Computed values

compound & system & method & total IAO charge of the explicit outer hydration shell [e] \\
\hline
[Zn(CH2N5)(OH)(H2O)3] dissolved in water & trigonal bipyramidal, singlet, ligand bound by 1 ring N; ligand, in any protonation state: 5-aminotetrazolate & ωB97M-V/SMD//B3LYP-D4 with 12 explicit outer waters & -0.05 \\